{"formula": "In0.1875Al0.1875Ga0.625N/In0.3125Ga0.6875N on ZnO(0001)", "xc": "HSE06+SOC", "remark": "this method failed a lab check: barrier for holes", "VBM of In0.1875Al0.1875Ga0.625N relative to In0.3125Ga0.6875N [eV]": -0.334}
{"formula": "AlN/Al0.5Ga0.5N on AlN(0001)", "xc": "HSE06+SOC", "remark": "this method failed a lab check: barrier for holes", "VBM of AlN relative to Al0.5Ga0.5N [eV]": -0.447}
{"formula": "SrZrO3/Sr0.5Pb0.5ZrO3 on a (001) NdScO3 substrate", "xc": "a dielectric-dependent hybrid+SOC", "VBM of SrZrO3 relative to Sr0.5Pb0.5ZrO3 [eV]": -1.41, "calculated Eg(SrZrO3) [eV]": 5.88, "calculated Eg(Sr0.5Pb0.5ZrO3) [eV]": 4.09}
{"formula": "AlN/In0.0625Al0.9375N on Al0.5625Ga0.4375N(0001)", "xc": "HSE06+SOC", "remark": "this method failed a lab check: barrier for holes", "VBM of AlN relative to In0.0625Al0.9375N [eV]": -0.00643}